- hexagonal GaN [P63mc], primary N recoil, wurtzite structure, bonded to 4 Ga, 192-atom cell at 0 K, kicked about 3° off [000-1], 3° from pointing at a bonded neighbour, on a line that passes 0.1 Å from the Ga atom 1.9 Å ahead, one trajectory after a recoil of 74 eV: r2SCAN molecular dynamics (remark: the pseudopotentials are a few % off in the closest collision) instantaneous KE of the primary recoil (t = 26.28 fs) 14.88 eV, instantaneous KE of the primary recoil (t = 38.68 fs) 8.82 eV, instantaneous KE of the primary recoil (t = 57.78 fs) 6.10 eV, instantaneous KE of the primary recoil (t = 87.9 fs) 0.25 eV, instantaneous KE of the primary recoil (t = 131.81 fs) 0.30 eV, instantaneous KE of the primary recoil (t = 194.32 fs) 0.70 eV